First-principles data

LAK on r2SCAN geometries predicts that an O atom (bonded to 2 Ga and 1 Zn at 1.84 to 2.01 Å) in amorphous 1:3:2 indium-gallium-zinc oxide (quenched sample no. 1, free of defects) (remark: such values missed their lab check; a learned potential made the glass) has an oxygen-17 quadrupolar coupling C_Q of 5.79 MHz. ωB97M-V/SMD//B3LYP-D4 with 12 explicit outer waters plus a DLPNO-CCSD(T) correction found without them predicts that [WO2Cl2(OH)(H2O)]⁻ = [WO2Cl2(OH)2]²⁻ + H⁺ (aqueous) (remark: the same calculation in ωB97M-V/SMD missed its lab check; the method's mean absolute error on like measurements is 1.9 log units) has a pKa (25 °C) of 4.3. HSE06 gives the point defect Pt(i) in 3C-silicon carbide (space group F-43m) (chemical potentials referenced to the elemental phases) (remark: a lower state may be missing; a hybrid suits this metal reservoir poorly; not checked against measurements) an E_form (E_F at midgap) of 8.22 eV, an equilibrium charge state for a mid-gap Fermi level of 1 e, a formation energy at the VBM for charge state +2 of 6.28 eV, a formation energy at the VBM for charge state +1 of 7.11 eV and a formation energy at the VBM for charge state 0 of 8.29 eV. PBE0-D3(BJ)//ωB97X-D3(BJ) predicts that the gas-phase dissociative electron attachment e⁻ + GeMe3(OSiH3) → GeMe3 + SiH3O⁻ (remark: not checked against measurements) has a thermodynamic energy threshold E_thr at 0 K of 1.58 eV. HSE06-D3(BJ)//r2SCAN+rVV10 predicts that gaseous InCl3 (remark: only r2SCAN+rVV10 has a lab check's verdict) has a dimerisation energy per dimer, negative if bound of -1.30 eV. r2SCAN+rVV10 gives the reaction TiCl2* → TiCl* + Cl* (further dissociation; following TiCl4 → TiCl3* + Cl* and then TiCl3* → TiCl2* + Cl*; the grafted Ti is bonded to four Mo of the surface) on clean (110) surface of Mo (slab model with a 1.12 nm² lateral cell) (remark: not checked against measurements) a forward barrier from the beginning of the reaction path of 0.42 eV and a reverse activation energy of 0.00 eV. r2SCAN + T-matrix and Boltzmann transport predicts that S on O's site in bixbyite In2O3 (space group Ia-3) (neutral, 1e20 defects/cm³) (remark: this method missed its lab check) has a ⟨τ_ph-def⁻¹⟩ at 0.5 THz (IFC perturbation only) of 0.020 ns⁻¹, a ⟨τ_ph-def⁻¹⟩ at 1 THz (IFC perturbation only) of 0.31 ns⁻¹, a ⟨τ_ph-def⁻¹⟩ at 1.5 THz (IFC perturbation only) of 1.8 ns⁻¹, a ⟨τ_ph-def⁻¹⟩ at 2 THz (IFC perturbation only) of 8.7 ns⁻¹, a ⟨τ_ph-def⁻¹⟩ at 3 THz (IFC perturbation only) of 47 ns⁻¹ and a ⟨τ_ph-def⁻¹⟩ at 4 THz (IFC perturbation only) of 50 ns⁻¹. PBEsol gives atomic selenium adsorbed on the (111) surface of copper (Cu) (space group Fm-3m) (stepped (332) slab, no reconstruction, step type: B (close-packed, triangular microfacet), terrace width: 11.7 Å, coverage: 1 Se per 7.6 Å of step, site: step, Se–Cu bonds: 2 edge + 1 foot + 2 terrace) (remark: not checked against measurements) an energy relative to the most stable terrace site of -0.38 eV. r2SCAN-D4//PBE0-D3(BJ) gives the gas-phase reaction RuCpCl(CO)2 → RuCp(CO)2 + Cl (remark: not checked against measurements) a DH_298 (bond dissociation enthalpy) of 323.4 kJ/mol. HSE06 on r2SCAN geometries predicts that an O atom (bonded to 2 Ga and 1 Zn; 3.63 Å from the defect) at an O vacancy holding two H (charge +2; as one H on metal and a hydroxyl; the missing O was bonded to 2 In and 2 Zn; nearest metals Zn at 1.7 Å, Zn at 1.9 Å, In at 2.9 Å, In at 3.4 Å and Ga at 3.5 Å) in amorphous InGaZnO4 (cooled at 270 K/ps) (remark: such values missed their lab check; a learned potential made the glass; includes a lasting rearrangement of the glass) has an oxygen-17 quadrupolar coupling C_Q of 5.91 MHz. B2GP-PLYP-D3(BJ)//ωB97X-D3(BJ) gives gaseous OAc (name: the neutral radical of the acetato ligand) an EA (adiabatic) of 3.16 eV. r²SCAN gives O(i)–O(i) in hafnium oxide (HfO2) (space group Pca21) (most stable geometry for each charge state) (remark: not checked against measurements) a relaxation volume of the defect with charge +2, electron chemical potential at the VBM of 17.5 Å^3, a defect relaxation volume in charge state +2 at E_F = E_CBM of 21.0 Å^3, a dE_f/dε_∥ ((001) biaxial strain, tension positive, charge state +2, E_F = E_VBM) of -270 meV/% and a dE^f/dε under [100] uniaxial tension, charge state +2, E_F = E_V of -119 meV/%. HSE06 on r2SCAN geometries predicts that an O atom (bonded to 1 In and 3 Zn; 3.84 Å from the defect) at an O vacancy (charge +2; the missing O was bonded to 1 In and 3 Zn; nearest metals Zn at 2.1 Å, In at 2.2 Å, Zn at 2.3 Å, Zn at 2.4 Å and In at 3.4 Å) in non-crystalline In-Zn oxide of metal composition In:Zn = 1:3 (remark: such values missed their lab check; a learned potential made the glass; includes a lasting rearrangement of the glass) has an oxygen-17 quadrupolar coupling C_Q of -2.89 MHz. HSE06 ΔSCF on r2SCAN+rVV10 geometries predicts that a Si atom (bonded to 3 O of the surface) of reacted SiF2 (split into Si (on O) and 2 × F (on Al)) on clean α-Al2O3(0001) (coverage 0.73 × 10¹⁴ cm⁻²) (remark: not checked against measurements; other products may be lower) has a ΔE_B(Si 2p3/2) relative to Si bound to 2 F in SiF2(g) of -3.78 eV. r²SCAN gives Hf on Ta's site in amorphous TaN (mean over sites) (remark: not checked against measurements; a learned potential made the glass) a substitution energy with bulk Hf and bulk Ta as reference states of -0.99 eV. r²SCAN gives a Zn atom (bonded to 5 O; 3.92 Å from the defect) at an O vacancy holding two H (charge 0; as two H on metals; the missing O was bonded to 2 In, 1 Ga and 1 Zn; nearest metals In at 2.1 Å, In at 2.1 Å, Ga at 2.3 Å, Zn at 2.8 Å and Ga at 3.3 Å) in amorphous 3:1:2 indium-gallium-zinc oxide (remark: such values missed their lab check; a learned potential made the glass; includes a lasting rearrangement of the glass; the sign means little, as η is near 1) a ⁶⁷Zn C_Q of 26.0 MHz and an electric field gradient asymmetry parameter of 1. r2SCAN + Boltzmann transport with a constant mean free path predicts that Lu5Au2Te2 (space group Cmce) (r2SCAN structure, axes b < c < a) (remark: this method missed its lab check; without dispersion, so weakly bound layers or chains may lie too far apart; so anisotropic that a polycrystal's value can lie far from the mean) has an initial slope dρ_H/dB of the ordinary Hall resistivity for B ∥ a at 295 K (negative if electron-like) of 5.53 ×10⁻¹⁰ m³/C, a 295 K ordinary Hall coeff. (low field, B along b, − for electrons, + for holes) of -8.09 ×10⁻¹⁰ m³/C, a low-field ordinary Hall coeff. (295 K, B ∥ c, n-type negative) of 10.8 ×10⁻¹⁰ m³/C and an ordinary R_H at 295 K (low-field limit, directional average, negative if electron-like) of 2.74 ×10⁻¹⁰ m³/C. ωB97M-V without VV10//ωB97X-D3(BJ) gives gaseous MoOCl(NEt2) (name: chloro(diethylamido)oxomolybdenum) (remark: not checked against measurements; a ground state's spin is unsure) a mean static electronic polarizability volume α′ of 17.4 Å^3. r2SCAN+SOC + Boltzmann transport predicts that D019 Al3Y (remark: the same calculation in r2SCAN missed its lab check) has a ρ_ph along the a axis at 373 K of 30.1 μΩ cm, an electrical resistivity due to phonon scattering at 373 K, current along c of 12.2 μΩ cm and a directionally averaged electron-phonon resistivity at 373 K of 20.2 μΩ cm. binary-encounter-Bethe (BEB) theory on Hartree-Fock orbitals with an ωB97M-V threshold predicts that gaseous Au(C2H4) (name: (ethylene)gold) (remark: not checked against measurements; Hartree-Fock's electronic state may differ from DFT's) has a peak total electron-impact ionisation cross-section of 11.4 Å² and an E(σ_max) for electron-impact ionization of 72 eV. scalar-relativistic CCSD(T) predicts that an isolated pair of neutral Be and Si atoms (lowest electronic state found, classical scattering by the repulsive part of the potential, by centre-of-mass energy) (remark: not checked against measurements) has a momentum-transfer cross section at 100 eV of 1.58 Å², a momentum-transfer cross section at 300 eV of 0.758 Å², a momentum-transfer cross section at 1000 eV of 0.286 Å² and a momentum-transfer cross section at 3000 eV of 0.0900 Å². rev-vdW-DF2 predicts that SiF2N(CH3)2* on Si-terminated C54-TiSi2(111) (remark: this method missed its lab check) has an E_form relative to CH4, NH3, SiH4, HF and H2 gases of -2.34 eV. PBEsol + harmonic transition-state theory on rescaled r2SCAN geometries and vibrations gives oxygen hopping between interstitial positions in dinickel silicide (Ni2Si) (space group Pnma) (H2O/H2 atmosphere with 1 bar of each gas, along the fastest direction [010], extrapolated from the dilute regime assuming no compound forms) (remark: not checked against measurements) a log10 permeability in atoms/(m·s) at 100 °C of -27.8, a log10 permeability in atoms/(m·s) at 400 °C of -6.5 and a log10 permeability in atoms/(m·s) at 800 °C of 3.5. rev-vdW-DF2 predicts that the decomposition of chemisorbed or physisorbed CH2CHCH2 to surface-bound CH2CHCH and H on Co/Si-terminated CoSi(100) (remark: the barrier may be too low, as DFT didn't follow the whole path) has a carbon-hydrogen distance in the activated complex (bond being broken) of 1.84 Å, an imaginary frequency of the transition state (magnitude, rigid slab) of 443 cm^-1, a Q_ads^TS (Bader, net) of -0.78 e and a zero-point energy contribution to the forward activation barrier of -0.20 eV.